formula, symmetry, case, functional, remark, θ_D from elastic constants [K], expt.
Y2Fe2In, Cmmm, -, HSE, -, 275.4, -
Sn3Si2, Imma, -, SevenNet-0 (machine-learned potential), -, 198.1, -
CaO6Cl2, C2/c, -, GGA-PBEsol, -, 323.5, -
La4PTe2S, P2/m, -, GGA-PBEsol, -, 263.2, -
Ta2Nb2MoP5, P-6m2, P-6m2 order with 20% unlike pairs, PET-OMAD-S (machine-learned potential), -, 468.7, -
NbTa4Mo, C2/m, -, GGA-PBEsol, -, 270.2, -
AgMnO2, P-1, -, GGA-PBEsol, -, 334.3, -
CaRhO6Br, P312, on the lattice of SrRhO6Br, r²SCAN, -, 443.1, -
Lu3Pb7, Cmmm, -, GGA-PBEsol, -, 146.2, -
LiHf2N3, P-3m1, -, BEEF-vdW, -, 433.7, -
ScSiO, R-3m, -, HSE, -, 632.8, -
Nb, Fd-3m, -, PET-MAD-S 1.6 (machine-learned potential), -, 292.8, "Nb (Im-3m): Debye temperature 277 K (from elastic constants, T to 0 K)"
BaSrSbBr, R3m, -, r²SCAN, -, 164.3, -
Au5Sn, P2/m, -, HSE, doubtful, 116.0, -
RhSn2, Fm-3m, -, MACE-MPA-0 (machine-learned potential), -, 207.0, -
ZrRuCoGa, F-43m, -, r²SCAN, -, 441.9, -
SrLa2S2F4, I4/mmm, -, r²SCAN, -, 384.1, -
CsZn2I5, C2, -, GGA-PBEsol, -, 92.13, -
CdTiSO6, P-31c, -, GGA-PBEsol, -, 512.1, -
Li2Ba7Cd2P12O40, P-1, -, GGA-PBEsol, -, 324.2, -
UPdSn, P6/mmm, -, PET-OMat-S (machine-learned potential), -, 160.6, -
RbScHf2O6, P4/mmm, -, GGA-PBEsol, -, 474.5, -
ZrHg2Sb, I-4m2, -, GGA-PBEsol, -, 207.0, -
LaYNi4Si4, Cmmm, -, GGA-PBEsol, -, 442.6, -